DFT results

r2SCAN+rVV10 run on K2In2SnSe6 (C2/m) finished: calculated bandgap = 1.40 eV
r2SCAN run on Ba₃ZnNb₂O₉ (P3̄m1) finished: n-type DOS effective mass = 1.2 m_0, N_C (300 K) = 3.1e+19 cm^-3, energy separation between the two lowest conduction bands = 0.11 eV, effective mass (holes) = 1.7 m_0, hole density-of-states effective mass = 4.7 m_0, effective density of states at the valence band edge at 300 K = 2.5e+20 cm^-3
r2SCAN+rVV10 run on Cs₅As₂Br₂ (Cmce) finished: electron effective mass = 2.30 m_0
r2SCAN run on HfNbMo₂ (P4/mmm) finished: ħω_p = 7.01 eV, rms electron group velocity at E_F = 5.31 ×10⁵ m/s, product of electrical resistivity ρ and carrier mean free path λ = 6.10 ×10⁻¹⁶ Ω m², lowest plasma frequency ω_p = 6.99 eV, largest intraband plasma frequency = 7.01 eV, resistivity–mean free path product along the best axis = 6.07 ×10⁻¹⁶ Ω m²
r2SCAN+U run on franklinite (ZnFe₂O₄) finished: electric field gradient V_zz at Zn = -0.059 ×10²¹ V/m², asymmetry parameter η of the Zn EFG tensor = 0.00, absolute value of eQV_zz/h at the zinc nucleus = 0.174 MHz, highest zero-field quadrupole resonance frequency of the Zn nuclei = 0.052 MHz, electric field gradient V_zz at Fe = -1.39 ×10²¹ V/m², asymmetry parameter η of the Fe EFG tensor = 0.08
r2SCAN run on Sr₂Ni₅Sn₄ (C2/m) finished: Fermi-level density of states = 0.46 per eV per atom
r2SCAN+U run on Mg30MnVO32 (P4/mmm) finished: Mn local moment = 4.16 μ_B, V local moment = -2.18 μ_B
r2SCAN run on YNi₄B₂ (P4₂/mnm) finished: ε_1 at 633 nm = -7.6, absorptive part ε_2 of the complex permittivity for 633 nm light = 21
r2SCAN run on YSc3O (P21/c) finished: average QTAIM atomic volume of Y = 29.0 Å^3, average QTAIM atomic volume of Sc = 20.6 Å^3, average QTAIM atomic volume of O = 12.8 Å^3
r2SCAN+rVV10 run on Sr2CaPt (Cmcm) finished: density of states at the Fermi energy including spin-orbit interaction = 0.39 per eV per atom
r2SCAN run on MgNb₂Co₃Sb₃ (Cc) finished: electron effective mass = 1.90 m_0
r2SCAN shifted to the HSE06 gap run on KTl₂ReF₈ (P2/m) finished: calculated onset–gap separation (E_onset − E_gap) = 0.45 eV, direct absorption onset at α = 10 μm⁻¹ = 5.78 eV, 589 nm absorption coefficient due to k-conserving transitions = 2.0 per μm, photovoltaic efficiency limit of a 0.5 μm film from direct optical transitions = 15.7 %
r2SCAN+rVV10 run on LaAuSe (P4/nmm) finished: R at λ = 450 nm = 32 %, R at λ = 550 nm = 27 %, R at λ = 633 nm = 33 %, R at λ = 650 nm = 36 %
r2SCAN run on La₂SnO₂ (I4/mmm) finished: bare conduction-electron plasma energy E_p = 4.04 eV, minimum unscreened ħω_p over polarizations = 0.55 eV, ħω of the lowest plasmon = 2.00 eV, photon-energy span of the clear window above the plasmon = 0.66 eV, solar absorptance α_s (opaque) = 51 %, luminous transmittance of a 10 nm thick film = 90 %
r2SCAN run on Y₂SnS (R3m) finished: Y 4d electron count per atom (filled states) = 2.2, normalized first moment of the occupied Y 4d projected density of states about E_F = -2.84 eV, Sn 5s electron count per atom (filled states) = 1.5, normalized first moment of the occupied Sn 5s projected density of states about E_F = -7.33 eV, Sn 5p electron count per atom (filled states) = 2.8, normalized first moment of the occupied Sn 5p projected density of states about E_F = -2.14 eV
r2SCAN run on Mn₄CuGaC₂ (P6̄m2) finished: magnetization M = 0.00 μB/atom